[LDA on r²SCAN+rVV10 geometries] a free-standing (010) film of 6 cation layers cut from monoclinic (P21/c) ZrO2, with 1 NH3 taken up on each face per 27 Å² cell (remark: not checked against measurements): E_surf (mean of both faces, relative to the crystal and free NH3 at 0 K) = 0.9 J m⁻², energy with respect to the bulk monoclinic (P21/c) phase and isolated NH3 at 0 K = 243.8 meV per cation, integral adsorption energy per NH3, starting from the uncovered film (negative for exothermic uptake) = -1.180 eV